Simulation summary

| formula | space group | case | method | result |
|---|---|---|---|---|
| Ti2VW3 | P4/mmm | - | PBEsol | DOS near E<sub>F</sub> (about ±0.2 eV) 1.379 states/eV per atom; G<sub>VRH</sub> 49.28 GPa; E<sub>Hill</sub> 137.5 GPa; c<sub>11</sub> 301.6 GPa; c<sub>12</sub> 186.2 GPa; c<sub>13</sub> 173.6 GPa |
| Sr2GeO2S2 | C2/m | - | MACE-MPA-0 (machine-learned potential) | G<sub>VRH</sub> 30.21 GPa; E<sub>Hill</sub> 78.15 GPa; Poisson's ratio (Hill) 0.294; polycrystalline longitudinal sound velocity 4.874 km s⁻¹; transverse wave speed c<sub>T</sub> in a polycrystalline solid 2.634 km s⁻¹; θ<sub>D</sub> from elastic constants 329.5 K |
| SrCoPdO<sub>6</sub> | P-31m, no. 162 | under uniaxial strain of +2% in the [0001] direction | r2SCAN | average volume per atom 13.2 Å³/atom |
| HfTa<sub>3</sub>SiC<sub>2</sub> | Cmcm, no. 63 | - | MACE-MPA-0 (machine-learned potential) | bulk modulus 258 GPa |
| V<sub>2</sub>MoSi<sub>2</sub> | P4/mbm, no. 127 | - | r2SCAN | DOS near E<sub>F</sub> (about ±0.2 eV) 0.748 states/eV per atom; G<sub>VRH</sub> 126.6 GPa; E<sub>Hill</sub> 317.2 GPa; c<sub>11</sub> 403.6 GPa; c<sub>12</sub> 164.1 GPa; c<sub>13</sub> 129.0 GPa |
| Ruddlesden-Popper Sr<sub>2</sub>MoO<sub>4</sub> | - | - | r2SCAN-L | DOS near E<sub>F</sub> (about ±0.2 eV) 0.372 states/eV per atom |
| HfTaO<sub>4</sub> | P-42<sub>1</sub>m, no. 113 | - | mBEEF | average volume per atom 12.0 Å³/atom |
| MgCd<sub>2</sub>Te<sub>3</sub> | Cm, no. 8 | Imm2 ordering | PET-OMat-S (machine-learned potential) | relative energy vs. Cc ordering -0.012 meV atom⁻¹ |